Formula	Space group	System	Method	Result
tetragonal Hf2Au	I4/mmm	(001) face, 11.7 Å film	PBE	workfunction 4.02 eV
B33 ZrNi	Cmcm	(010) surface, 9.9 Å film	PBEsol	mean distance to the closest neighbouring atom 2.602 angstrom; geometric slab thickness excluding atomic radii 7.556 angstrom; shortest interatomic distance 2.561 angstrom
ZrS2	-	neutral S vacancy in a sheet, 36-atom cell	LDA	computed widest DOS gap near the Fermi level E_F 1.149 eV; computed HOMO-LUMO gap 0.000 eV
In2Ga4AsSb5	Pm	Sn substituting for Sb (site 4 of 5), 20% Sn	r²SCAN+SOC	N(E) within ~0.4 eV of E_F 0.147 states/eV per atom